Computed values

Formula  Symmetry  System  Functional  Remark  E_surf [J m⁻²]
AgCu4Al3  P3m1  (11-20) surface, 4.1 Å film  HISS  doubtful: it includes the strain energy of another functional's geometry  1.22
PbTe2  Pa-3  (001) surface, 15.3 Å film  DFT (LDA)  doubtful: it includes the strain energy of another functional's geometry  0.24
Sc2CuGa3(11-20) surface  P3m1, #156  10.5 Å film  HISS  doubtful: it includes the strain energy of another functional's geometry  1.59
Sr2AgGe2  C2/m  (010) surface, 9.3 Å film  MACE-MPA-0 (machine-learned potential)  -  0.73
Ag2CuSnTe4(100) surface  I-42m, #121  15.3 Å film  BEEF-vdW  doubtful: it includes the strain energy of another functional's geometry  0.38
Cu2InSn(100) surface  Pmmn, #59  4.1 Å film  DFT-PBEsol  -  0.99
Ba2AuP(110) surface  Fm-3m, #225  16.5 Å film  DFT-HSE06  -  0.49
Rb2HgGeSe4  I-4  (100) surface, 11.6 Å film  DFT-r2SCAN  -  0.18